pentatantalum trisilicide (space group Fmmm); WC; density of states within about 0.4 eV of the Fermi level 0.371 states/eV per atom
Hf1 Mo2 N2 Ti1 (space group Pm); r2SCAN meta-GGA; density of states within about 0.4 eV of the Fermi level 0.436 states/eV per atom
Ge2 La1 Ni1 Zn1 (space group I-4m2); DFT (PBEsol); density of states within about 0.4 eV of the Fermi level 0.321 states/eV per atom
Co3 Fe1 Pd1 (space group Cmcm); DFT (PBEsol); density of states within about 0.4 eV of the Fermi level 1.009 states/eV per atom; spin polarisation near the Fermi level -50.09 %; largest spin moment on one atom 2.767 μB